DFT results

wurtzite AlN (P63mc) by PBEsol -> mean electron effective mass 0.30 electron masses